DFT results

Task: estimate the PBEsol ΔSCF on r²SCAN+rVV10 geometries result for a C atom (in C2H5N; bonded to 3 H and N) of reacted SiMe2(NMe2)2 (split into C4H12NSi (on Ta), C2H5N (on Ta) and H (on Ta)) on pristine tantalum (110) substrate (adsorption density 0.81 nm⁻²) (remark: not checked against measurements; other products may be lower).
Answer: E$_B$(C 1s) + Φ(adsorbate-free surface) − E$_B$(C 1s, C bonded to 3 H and N in SiMe2(NMe2)2 gas) -0.59 eV

Q: What does HSE06 on r²SCAN geometries give for an O atom (bonded to 1 In and 3 Ga; to 3 Ga without the defect; 3.43 Å from the defect) at interstitial H (charge +1; as a hydroxyl; nearest metals Zn at 2.5 Å, Ga at 2.6 Å, In at 2.6 Å, Ga at 2.8 Å and Ga at 2.8 Å) in amorphous mixed oxide of indium, gallium and zinc in the atomic proportions 1:4:1 (remark: such values missed their lab check; a learned potential made the glass; includes a lasting rearrangement of the glass)?
A: The ¹⁷O quadrupole coupling constant (C_Q) is 3.49 MHz.

Task: estimate the PBEsol (partly with r²SCAN force constants) + T-matrix and Boltzmann transport result for $\mathrm{W_{Al}}$ in wurtzite aluminium nitride (charge state +2, 1 unpaired electron, free-carrier scattering neglected, directionally averaged) (remark: the same calculation in r2SCAN missed its lab check on dopants that give free carriers; the defect's scattering is probably a little low; leaves out scattering by the defect's spin or reorientation; rough, as it's largely extrapolated to long waves; from a small supercell, whose images affect the defect strongly; the force constants are rough; sensitive to a small gap between the defect's levels).
Answer: lattice thermal conductivity (LTC) with 1 × 10^21 defects/cm^3 at room temperature 20.6 W/mK

Task: estimate the PBEsol on r²SCAN+rVV10 geometries result for a shorted capacitor of polar (Pca21) Hf0.5Zr0.5O2 (001) between Ti-ended TiN(111) electrodes (8 cation planes thick, ordered alloy, rock-salt TiN strained to fit the film, single domain, polarization counted from cubic fluorite, with Si in place of all the outermost cations at its top interface) (remark: not checked against measurements; an interface reacted; such voltages were far off in lab checks, mostly with the wrong sign).
Answer: V$_{bi}$ at D = 0 (top electron barrier minus bottom) 0.44 V

Q: What does r²SCAN+rVV10 give for layered hexagonal (held flat) GaN with Mg on 4.17% of the cation sites and Sn on 4.17% of the cation sites (stress-free, one quasi-random Ga44Mg2Sn2N48 cell)?
A: The cell volume per cation is 22.50 Å3 and the c/a ratio is 1.413.

Task: estimate the DFT-LDA result for wurtzite AlN alloyed with Y at 8.33% of the cation sites (ε = -2% (biaxial), (0001) film, Al$_{44}$Y$_4$N$_{48}$ SQS supercell, collective wurtzite-to-wurtzite inversion via the layered-hexagonal geometry) (remark: the same calculation in r2SCAN+rVV10 missed its lab check; real films switch at far lower fields).
Answer: intrinsic coercive field from the maximum slope of the switching path, forward 43.2 MV/cm and theoretical intrinsic coercivity from the steepest slope of the polarization-reversal path, backward 43.1 MV/cm

Task: estimate the r²SCAN+rVV10 result for Br-covered ZrN(100) at a coverage of 1.2 Br atoms/nm², starting from the clean surface (0.84 nm² surface cell).
Answer: number of severed backbonds in the slab cell 0

Q: What does rev-vdW-DF2//r²SCAN+rVV10 give for the reaction GeH3Cl(g) → GeH3* + Cl* (dissociative adsorption; the two halves go to facing atoms of two dimer rows) at whichever two nearby dimer atoms give the lowest path (bare Si and bare Si) on clean Si(001)-2×1 (2.36 nm² cell) (remark: r2SCAN+rVV10 missed its lab check on barriers; a state with two lone dangling bonds may have a lower, spin-polarized form; the saddle may be that of another motion)?
A: The energy barrier measured from the adsorbed state is 0.10 eV and the effective energy barrier (largest climb from any state to any later state on the path) is 0.10 eV.